Eu2Mo3Si4 (P21/c) / PBE+U / largest spin moment on one atom: 6.640 μB